Simulation summary

Task: estimate the DFT-HSE06 result for tetragonal AuMoTi₂ [P4/mmm] (remark: without LO-TO splitting).
Answer: highest-frequency Γ mode without LO–TO splitting 327 cm^-1

Task: estimate the DFT (LDA) result for V3In [Pm-3n].
Answer: DOS within ~0.2 eV of E_F 1.999 states/eV per atom